Pr$_2$Ni$_2$Cd [P4/mbm] | r2SCAN | ρλ along the worst axis 21.1 ×10⁻¹⁶ Ω m²
21R-carborundum | r2SCAN | energy above the convex hull 0.0 meV per atom | atomization energy per atom 6.44 eV per atom | ρ 3.22 g/cm^3; vs observed: SiC (moissanite, P63mc): density 3.22 g/cm³ (single crystal); SiC (zinc blende, F-43m): cohesive energy 1185 kJ/mol